Computed values

HSE06 hybrid DFT predicts that LuSbI6 [C2, monoclinic] has a calculated Eg^dir of 3.12 eV, a calculated band gap with SOC of 2.72 eV and a calculated minimum vertical band gap in the presence of SOC of 2.80 eV.